crystal  method  remark  thermochemical threshold energy at 0 K [eV]
the gas-phase ion-pair formation e⁻ + W(CO)2(NO) → W(CO)(NO)⁻ + CO⁺ + e⁻  B2GP-PLYP-D3(BJ)//ωB97X-D3(BJ)  not checked against measurements; spin-contaminated  14.43